Simulation summary

r2SCAN ΔSCF on r2SCAN+rVV10 geometries predicts that a surface Ir atom (bonded to O and 9 Ir, and to O of the adsorbate; 1.1 Å below the adsorbate-free surface's top heavy atom; one of 2 alike) beside intact adsorbed HCHO on Ir(111) with one fcc-bound O atom per four top-layer Ir atoms (2×2 periodicity) (θ = 0.98 nm⁻²) (remark: at best metastable, as a reacted form is lower) has a core-level Ir 4f7/2 binding energy (from the Fermi level, calibrated to one measured line) of 61.05 eV, a core-level Ir 4f7/2 binding-energy shift (relative to the substrate's own line) of 0.24 eV, an initial-state part of the Ir 4f7/2 shift (relative to the substrate's own line) of 0.16 eV and a final-state (screening) part of the Ir 4f7/2 shift (relative to the substrate's own line) of 0.08 eV.